Computed values

According to r²SCAN + SOC, BiScIn2O6 in R3 has a r2SCAN+SOC band gap of 2.86 eV.

At the r²SCAN + SOC level, MgHgP2O7 in P-1 shows a r2SCAN+SOC band gap of 2.70 eV.

At the r²SCAN + SOC level, C13H12Cl2N4OS in P-1 shows a r2SCAN+SOC band gap of 2.97 eV.

At the r²SCAN + SOC level, KYMo2O8 in P-3m1 shows a r2SCAN+SOC band gap of 4.46 eV.

At the r²SCAN + SOC level, ordered CsGa0.5Al0.5Se2 in C2 shows a r2SCAN+SOC band gap of 3.15 eV.

At the r²SCAN + SOC level, Rb5NbO4F2 in Amm2 shows a r2SCAN+SOC band gap of 4.24 eV.

At the r²SCAN + SOC level, Fr2AgCl5 in I4mm shows a r2SCAN+SOC band gap of 0.51 eV.

According to r²SCAN + SOC, TlUO3Cl in P21/m has a r2SCAN+SOC band gap of 1.55 eV.

According to r²SCAN + SOC, Mg(NH3)2Cl2 in Imma has a r2SCAN+SOC band gap of 5.60 eV.

According to r²SCAN + SOC, C17H16O4S2 in C2/c has a r2SCAN+SOC band gap of 2.93 eV.

At the r²SCAN + SOC level, Cs6Cd2O5 in Cm shows a r2SCAN+SOC band gap of 1.86 eV.

According to r²SCAN + SOC, C21H24O11 in P1 has a r2SCAN+SOC band gap of 3.56 eV.

According to r²SCAN + SOC, Au2O3 in Fdd2 has a r2SCAN+SOC band gap of 1.27 eV.

According to r²SCAN + SOC, Ba6Te5S in C2/m has a r2SCAN+SOC band gap of 1.73 eV.

At the r²SCAN + SOC level, CeZnAsN in R-3m shows a r2SCAN+SOC band gap of 0.35 eV.

According to r²SCAN + SOC, ordered LiMg0.5Cd0.5As in P-4m2 has a r2SCAN+SOC band gap of 1.25 eV.